compound, case, method, remark, activation barrier from the adsorbed state [eV]
"clean NiSi(010) (Pnma setting, b the shortest axis)", "reaction [C6H5N]H* + Ru(EtCp)2 → [C6H5N]Ru(EtCp)* + EtCpH (Ru(EtCp)2 = bis(ethylcyclopentadienyl)ruthenium) at a full inhibitor layer of aniline (bound by aniline → C6H6N* + H*; 2.7 per nm²), less one molecule per cell,, 1.13 nm² cell", r2SCAN+rVV10, "not checked against measurements; crowded by its periodic images; from a constrained structure, not a true saddle; the slab has a lower form", 4.12